Calculated properties

MgNiIr [Imma] / r²SCAN / elastic shear modulus 77 GPa / tensile modulus 202 GPa